Computed values

Calculations on the band of the bend of OH bonded to two Al (the highest in wavenumber of 3 such; one mode per cell) at the reacting site after the step O-H* + O-Hf(OH)3* → (O)2Hf(OH)2* + H2O (earlier: HfCl4 binds at O-H and loses Cl as HCl, then H2O replaces the grafted group's Cl with OH, releasing HCl (three times)) on hydroxylated α-Al2O3(0001) surface with 15.3 bridging OH groups per nm² (cell area 1.4 nm²) with GGA-PBEsol (remark: not checked against measurements; the product may have lower forms) yield an out-of-plane IR intensity per cell of 19 km/mol.
With rev-vdW-DF2, we obtain for the band of the scissor of NH2 bonded to Hf (one mode per cell) at the reacting site after the step O-HfI3* + NH3 → O-HfI2(NH2)* + HI (earlier: HfI4 binds at O-H and loses I as HI) on α-cristobalite SiO2(101) with 4.9 single silanols per nm² (1.6 nm² cell) (remark: not checked against measurements; the product may have lower forms) an out-of-plane IR intensity per cell of 6.5 km/mol.
Calculations on the band of the Si-O stretch of OH bonded to Si (mixed with the motion of the slab's own bonds; the lower in wavenumber of 2 such; 7 modes per cell) at the reacting site before the step O-H* + HfCl4 → O-HfCl3* + HCl on (111) face of silicon with one OH grafted onto each outermost silicon atom (cell area 1.2 nm²) with rev-vdW-DF2 (remark: not checked against measurements; an idealized termination) yield an out-of-plane IR intensity per cell of 0.4 km/mol.
With rev-vdW-DF2, we obtain for the band of the rock of CH3 bonded to N (the 3rd highest in wavenumber of 3 such; one mode per cell) at the reacting site after the step Hf(NMe2)4 → Hf(NMe2)3* + NMe2* on bare GaN(10-10) (1.0 nm² cell) (remark: not checked against measurements; the product may have lower forms) an out-of-plane IR intensity per cell of 1.1 km/mol.
With GGA-PBEsol, we obtain for the band of the Al-O stretch of OH bonded to Al (mixed with the skeletal bend at Ga bonded to five O; the lower in wavenumber of 2 such; one mode per cell) at the reacting site after the step O-AlMe(OiPr)* + H2O → O-Al(OH)(OiPr)* + CH4 (earlier: AlMe2(OiPr) monomer binds at O-H and loses Me as CH4) on a-InGaZnO4 (6.9 OH/nm²) (cell area 1.2 nm²) (remark: not checked against measurements; one small patch, and a learned potential made the glass; the product may have lower forms) an out-of-plane IR intensity per cell of 3.4 km/mol.
With GGA-PBEsol, we obtain for the band of the Si-O stretch of OH bonded to Si (the lower in wavenumber of 2 such; 6 modes per cell) at the reacting site before the step O-H* + Hf(NMe2)4 → O-Hf(NMe2)3* + HNMe2 on 4H-SiC(0001):OH (1 OH per top Si) (cell area 1.0 nm²) (remark: not checked against measurements; an idealized termination; rough, from few k-points) an IR intensity per cell summed over both in-plane directions of 120 km/mol.
Calculations on the band of the antisymmetric N-C stretch of CH3 bonded to N (mixed with the rock of CH3 bonded to N; the 3rd highest in wavenumber of 3 such; 2 modes per cell) at the reacting site after the step Ti(NMe2)4 → Ti(NMe2)3* + NMe2* on bare Ru(0001) (1.0 nm² cell) with rev-vdW-DF2 (remark: not checked against measurements; the product may have lower forms) yield an out-of-plane IR intensity per cell of 0.2 km/mol.
Calculations on the band of the antisymmetric N-H stretch of weakly hydrogen-bonded NH2 bonded to Hf and Si (one mode per cell) at the reacting site before the step N-HfCl2(NH2)* + NH3 → N-HfCl(NH2)2* + HCl (earlier: HfCl4 binds at N-H and loses Cl as HCl, then NH3 replaces the grafted group's Cl with NH2, releasing HCl) on β-Si3N4(0001) with 6.0 NH2 and 6.0 NH per nm² (1.5 nm² cell) with rev-vdW-DF2 (remark: not checked against measurements) yield an out-of-plane IR intensity per cell of 6.6 km/mol.
Calculations on the band of the Ti-Cl stretch of Cl bonded to Ti (one mode per cell) at the reacting site after the step TiCl4 → TiCl3* + Cl* on adsorbate-free Rh(111) (cell area 1.0 nm²) with rev-vdW-DF2 (remark: not checked against measurements; the product may have lower forms) yield an out-of-plane IR intensity per cell of 27 km/mol.
With r2SCAN+rVV10, we obtain for the band of the bend of SiH bonded to three Ir (the higher in wavenumber of 2 such; one mode per cell) at the reacting site after the step SiH2Cl* → SiH2* + Cl* (earlier: SiH2Cl2 dissociates at its bond to Cl) on bare Ir(111) (1.0 nm² cell) (remark: not checked against measurements; one H had left the Si atom beforehand, which the equation doesn't show; the product may have lower forms) an out-of-plane IR intensity per cell of 2.2 km/mol.
With r2SCAN+rVV10, we obtain for the band of the symmetric stretch of H bonded to B and Mo (mixed with the antisymmetric stretch of H bonded to B and Mo; the 2nd highest in wavenumber of 3 such; one mode per cell) at the reacting site after the step BH3 → BH2* + H* on adsorbate-free Mo(110) (cell area 1.1 nm²) (remark: not checked against measurements; the product may have lower forms) an out-of-plane IR intensity per cell of 0.0 km/mol.